Calculated properties

According to DFT (r2SCAN), Os (osmium) (space group P6₃/mmc) (sheared along [11̄00] on (0001), cell otherwise free to relax) has a shear modulus (at small strain) of 277 GPa. At the PBEsol ΔSCF on r²SCAN+rVV10 geometries level, an F atom (in F5W; bonded to W, and to Ir of the surface; one of 2 alike) of the adsorbed product of the step WF6 → WF5* + F* on pristine iridium (111) substrate (surface coverage 0.98 nm⁻²) (remark: its lab check passed, but had no case like this; the product may have lower forms) shows a core-level F 1s binding energy (from the Fermi level, calibrated to one measured line) of 683.99 eV.